Within PBEsol ΔSCF on r2SCAN+rVV10 geometries, a C atom (in a molecule with no bond to the surface; bonded to 2 C; one of 2 alike) of intact adsorbed 3-hexyne on a-SiO2 (4.1 OH/nm²) (coverage 0.69 × 10¹⁴ cm⁻²) (remark: its lab check passed, but had no case like this; one small patch, and a learned potential made the glass; the surface is metastable, as it has a lower form) is found to have a binding energy Eb of the carbon 1s level with respect to the vacuum level of the surface without adsorbates (calibrated to one measured line) of 290.46 eV.